Q: What does DFT-PBEsol give for Mg4ZnSe5 in R3m (under uniaxial strain of +3% in the [1-100] direction, other dimensions fixed)?
A: The calculated E_gap is 1.72 eV.

Task: estimate the MACE-MPA-0 (machine-learned potential) result for Sr2Sb2O2S3 in C2/m.
Answer: lowest q = 0 optical phonon frequency ν_opt (minus sign if imaginary) -61.28 1/cm